## low-density amorphous InGaZnO₄ (5.24 g/cm³), O atom (bonded to 1 In and 2 Ga; 3.04 Å from the defect) at interstitial H (charge -1; as a hydroxyl; nearest metals Ga at 2.3 Å, Zn at 2.6 Å, Ga at 2.7 Å, Ga at 3.0 Å and In at 3.6 Å)
r²SCAN results
remark: such values missed their lab check; a learned potential made the glass; metals trap two of the electrons, and in HSE06 such forms are almost never as stable as charge +1
C_Q(¹⁷O): 5.09 MHz
EFG tensor asymmetry: 0.38